DFT results

Nb3 O6 Pb1 (space group P6_322) | r²SCAN | mean density of states in a window of roughly ±0.4 eV centred on EF: 0.424 states/eV per atom
Hf3Co2Zr2Si5 (space group Pmm2), on the lattice of Hf3Co2Pt2Si5 | r²SCAN | mean density of states in a window of roughly ±0.4 eV centred on EF: 0.512 states/eV per atom | spin polarization near EF: -4.68 % | highest spin moment of any atom: 1.256 μB
Ag1 Cr1 F2 Te1 (space group P4/mmm), parallel spin alignment | GGA-PBEsol | mean density of states in a window of roughly ±0.4 eV centred on EF: 0.273 states/eV per atom | spin polarization near EF: 62.26 % | highest spin moment of any atom: 3.198 μB
Al2 Co2 Cu1 Ir1 Mn2 (space group I222) | GGA-PBEsol | mean density of states in a window of roughly ±0.4 eV centred on EF: 0.576 states/eV per atom | spin polarization near EF: 24.66 % | highest spin moment of any atom: 2.995 μB | relative energy vs. the P-4m2 ordering with 100% heteroatomic pairs: -5.206 meV per atom